DFT results

With RPBE, we obtain for the (201) surface of Y2Pd2In (P4/mbm) a RPBE dissociative adsorption energy of CH₄ (adjacent fragments) of 0.95 eV.
Calculations on the (001) facet of GdCu₂Sn₂ (P4/nmm) with RPBE yield a RPBE dissociative adsorption energy of CH₄ (adjacent fragments) of 1.23 eV.